{"formula": "monoclinic HfO₂", "sg": "P2₁/c, No. 14", "case": "lanthanum–tungsten defect pair (La_Hf–W_Hf), charge +2, spin 1/2, about C1 symmetry, nucleus: Hf with 7 O at 2.00 to 2.57 Å, 2.19 Å from the atom with the most spin", "xc": "HSE06 hybrid DFT", "remark": "the isotropic part lacks core polarization", "isotropic hyperfine coupling constant of ¹⁷⁷Hf [MHz]": -26.4, "¹⁷⁷Hf anisotropic hyperfine parameter b (A∥ = a + 2b) [MHz]": 0.93}